DFT results

Q: What does HSE06 give for Au₂CuNb₃Zn₆ (No. 65) (-3.6% [010] uniaxial strain) (remark: without LO-TO splitting)?
A: The top optical phonon is 241 cm⁻¹.

Task: estimate the r2SCAN result for AgScSe₂ (No. 113) (remark: without LO-TO splitting).
Answer: top optical phonon 230 cm⁻¹

Task: estimate the PET-OMat-S (machine-learned potential) result for Cu₂GeTe₄Zn (No. 82) (remark: without LO-TO splitting).
Answer: top optical phonon 203 cm⁻¹

Q: What does HSE06 give for BiInF4 (C2/c) (on the lattice of LuInF4) (remark: without LO-TO splitting)?
A: The top optical phonon is 490 cm⁻¹.

Task: estimate the r2SCAN result for Br₂IRb (No. 166) (remark: without LO-TO splitting).
Answer: top optical phonon 161 cm⁻¹

Q: What does HSE06 give for AlF₆Rh (No. 148) (remark: without LO-TO splitting)?
A: The top optical phonon is 677 cm⁻¹.

Q: What does PET-OMat-S (machine-learned potential) give for VTaNbC3 (P-3m1) (remark: without LO-TO splitting)?
A: The top optical phonon is 668 cm⁻¹.

Task: estimate the LDA result for GaSn₂ (No. 12) (remark: without LO-TO splitting).
Answer: top optical phonon 134 cm⁻¹

Task: estimate the r2SCAN result for Ca4PbTe5 (I4/mmm) (+3.6% shear strain between [100] and [001]) (remark: without LO-TO splitting).
Answer: top optical phonon 187 cm⁻¹

Task: estimate the PBEsol result for LaGeN2F (Cmcm) (-2.4% uniaxial strain along [100], other dimensions held) (remark: without LO-TO splitting).
Answer: top optical phonon 960 cm⁻¹

Task: estimate the PBEsol+D3(BJ)-ATM result for MgPd₂Sn (No. 225) (remark: without LO-TO splitting).
Answer: top optical phonon 262 cm⁻¹

Task: estimate the MACE-MPA-0 (machine-learned potential) result for Au₂Cu₂SbSn (No. 107) (biaxial ε_∥ = -2%, (001) plane) (remark: without LO-TO splitting).
Answer: top optical phonon 156 cm⁻¹